EtOH adsorbed on amorphous SiO2 with 4.1 OH per nm², undissociated, 0.69 molecules/nm² by rev-vdW-DF2//r2SCAN+rVV10 (remark: the same calculation in r2SCAN+rVV10 missed its lab check; one small patch, and a learned potential made the glass; the surface is metastable, as it has a lower form) → adsorption energy, negative when adsorption is favourable -0.97 eV